Simulation summary

Crystal	System	Theory	Remark	Switching barrier Eb [meV per 4-atom cell]
1L-SnSe in the SnS-type phase	uniform polarization reversal at fixed lattice	r2SCAN	not checked against measurements	114.68
an SnS-type monolayer of GeSe	at -2% strain along the armchair axis with the other axis held, uniform polarization reversal at fixed lattice	r²SCAN+rVV10	not checked against measurements; the gap closes away from the polar form, so it's sensitive to the k-mesh	328.30
monolayer SnS in the SnS-type structure	at +4% biaxial strain, uniform polarization reversal at fixed lattice	LDA	not checked against measurements	10.61
an SnS-type monolayer of SnTe	at +4% biaxial strain, uniform polarization reversal at fixed lattice	r²SCAN+rVV10	not checked against measurements	37.53
an SnS-type monolayer of GeS	at +2% strain along the armchair axis with the other axis held, uniform polarization reversal at fixed lattice	HSE06 on r²SCAN+rVV10 geometries	not checked against measurements; not at this method's own saddle	645.03